Calculated properties

DFT (r2SCAN) run on interstitial Co in amorphous Ge₂As₃Se₅, for q = -1, averaged over cells with only the lowest-energy site of each counted (remark: this method missed its lab check; a learned potential made the glass; the guest binds to a flaw of the glass in some cells) finished: distance from Co to its nearest atom = 2.38 Å